Calculated properties

- Se2S in P1: r²SCAN and r²SCAN+rVV10 (remark: signs depend on the cell's orientation) optical-phonon contribution to the Pockels tensor element r22 -0.62 pm/V, optical-phonon contribution to the Pockels tensor element r11 -0.43 pm/V, optical-phonon contribution to the Pockels tensor element r12 -0.53 pm/V, optical-phonon contribution to the Pockels tensor element r33 -0.16 pm/V, optical-phonon contribution to the Pockels tensor element r31 -0.49 pm/V, optical-phonon contribution to the Pockels tensor element r51 -0.21 pm/V
- ordered MgTe0.5Se0.5 in Cm: r²SCAN and r²SCAN+rVV10 (remark: signs depend on the cell's orientation) optical-phonon contribution to the Pockels tensor element r23 -0.39 pm/V, optical-phonon contribution to the Pockels tensor element r42 -0.49 pm/V, optical-phonon contribution to the Pockels tensor element r11 0.66 pm/V, optical-phonon contribution to the Pockels tensor element r31 -0.33 pm/V, optical-phonon contribution to the Pockels tensor element r53 -0.35 pm/V, optical-phonon contribution to the Pockels tensor element r21 -0.18 pm/V
- stillwellite-type BaBAsO5: r2SCAN meta-GGA (remark: signs depend on the cell's orientation) optical-phonon contribution to the Pockels tensor element r41 -0.62 pm/V, optical-phonon contribution to the Pockels tensor element r11 0.40 pm/V
- AgInSnTe4 in I-4: r²SCAN and r²SCAN+rVV10 (remark: signs depend on the cell's orientation) optical-phonon contribution to the Pockels tensor element r41 -1.58 pm/V, optical-phonon contribution to the Pockels tensor element r63 -0.84 pm/V, optical-phonon contribution to the Pockels tensor element r51 1.74 pm/V, optical-phonon contribution to the Pockels tensor element r13 0.30 pm/V
- defect chalcopyrite Ga2ZnTe4: r²SCAN and r²SCAN+rVV10 (remark: signs depend on the cell's orientation) optical-phonon contribution to the Pockels tensor element r41 -0.12 pm/V, optical-phonon contribution to the Pockels tensor element r63 -0.02 pm/V, optical-phonon contribution to the Pockels tensor element r51 0.25 pm/V, optical-phonon contribution to the Pockels tensor element r13 0.10 pm/V
- ZrAg2Cs2Te4 in C222: r²SCAN and r²SCAN+rVV10 (remark: signs depend on the cell's orientation) optical-phonon contribution to the Pockels tensor element r41 0.15 pm/V, optical-phonon contribution to the Pockels tensor element r52 0.07 pm/V, optical-phonon contribution to the Pockels tensor element r63 0.59 pm/V
- epsilon-InSe: r²SCAN and r²SCAN+rVV10 (remark: signs depend on the cell's orientation) optical-phonon contribution to the Pockels tensor element r22 0.28 pm/V
- MgCdO2 in Cm: r2SCAN meta-GGA (remark: signs depend on the cell's orientation) optical-phonon contribution to the Pockels tensor element r42 0.21 pm/V, optical-phonon contribution to the Pockels tensor element r23 0.20 pm/V, optical-phonon contribution to the Pockels tensor element r11 -0.29 pm/V, optical-phonon contribution to the Pockels tensor element r31 0.73 pm/V, optical-phonon contribution to the Pockels tensor element r53 0.59 pm/V, optical-phonon contribution to the Pockels tensor element r21 0.11 pm/V